rhombohedral Fe1 La1 Ni1 O6 Sr1 (R3)
functional: r2SCAN+U
maximum local magnetic moment: 3.30 Bohr magnetons
saturation magnetisation μ_0M_s: 0.51 T
spin polarization ratio at the Fermi energy (absolute value): 100 %
energy of the lowest non-ferromagnetic order relative to the ferromagnetic state: 28 meV per magnetic atom

orthorhombic barium hexafluorohafnate (Cmme)
functional: HSE06 hybrid DFT
calculated electronic band gap: 9.53 eV

NaZnP (P4/nmm)
functional: r2SCAN meta-GGA
mean atomic volume: 18.6 Å3/atom

trigonal B3 Cr1 P5 (P3m1), compare: mixture
functional: PBEsol against the same mixture
energy above the competing phase assemblage at the GGA-PBEsol level: 39 meV/atom

trigonal P1 Te2 Ti2 (P-3m1)
functional: r2SCAN+D4
formation energy from the elements: -1.05 eV atom⁻¹

Mn2Cr3O10 (P42/mnm)
functional: r2SCAN+U
calculated density: 5.03 g/cm3
energy above the lowest-energy combination of other phases: 9 meV/atom
electronic DOS g(EF): 0.04 per eV per atom

Mn2Se2O7 (C2)
functional: r2SCAN+U+rVV10
formation energy from the elements: -1.33 eV atom⁻¹

rhombohedral barium manganate(V) (R-3m)
functional: r2SCAN+U
remark: the crystal is unstable
reaction energy for O2 evolution: 0.60 eV per molecule